Computed values

r2SCAN run on TlKBr2 (R-3m) finished: incompressibility = 18 GPa
rVV10 run on C4Br2F6Te (C2/c) finished: incompressibility = 11 GPa